[RPBE] Cl at the Σ27 (115)[1-10] symmetric tilt grain boundary in fcc Cu, 1.0 solute atoms per nm² (remark: the same calculation in r2SCAN missed its lab check; may depend on the cell's size): minimum segregation energy over all sites, relative to the most stable bulk Cu site (negative if bound) = -0.44 eV
[rev-vdW-DF2] S diffusion along the coincidence interface of Cu(111) with two sheets of graphene, matched at 12:13 surface cells, rotated by 16.1°, graphene strained by -1.5% and -1.5% (remark: the same calculation in r2SCAN missed its lab check; an idealized interface): ΔE for moving the solute from its most stable bulk Cu site to the segregation site (negative = downhill) = -1.26 eV
[DFT-PBEsol] Zr diffusion along the coincidence-site-lattice interface between Cu(111) and Ru(0001), matched at 13:12 surface cells, rotated by 16.1°, Ru strained by -2.7% and -2.7% (remark: the same calculation in r2SCAN missed its lab check; an idealized interface): ΔE for moving the solute from its most stable bulk Cu site to the segregation site (negative = downhill) = -1.05 eV
[RPBE] Zn diffusion along the Cu(111)/Al-terminated α-Al₂O₃(0001) coincidence interface, matched at 13:4 surface cells, rotated by 13.9°, Al2O3 strained by -4.2% and -4.2% (remark: the same calculation in r2SCAN missed its lab check; an idealized interface; metastable, as the host can rebuild around the defect; the cell's two interfaces act on each other across the thin layer): ΔE for moving the solute from its most stable bulk Cu site to the segregation site (negative = downhill) = -0.55 eV
[RPBE] fluorine diffusion along the coincidence-site-lattice interface between copper (111) and nitrogen-terminated TiN(111), matched at 4:3 surface cells, rotated by 30°, TiN strained by -2.4% and -2.4% (remark: the same calculation in r2SCAN missed its lab check; an idealized interface; some host atoms leave their sites in the lowest form): ΔE for moving the solute from its most stable bulk Cu site to the segregation site (negative = downhill) = -0.91 eV